Calculated properties

compound  functional  remark  saddle-point height over the outermost atom of the clean surface, lowest-energy hopping path [Å]  adatom spin moment magnitude (Hirshfeld) at the lowest-barrier hopping saddle point [μB]
a single Mo adatom on Co(0001) with a quarter monolayer of S  RPBE  the added element's arrangement is assumed  0.12  0.62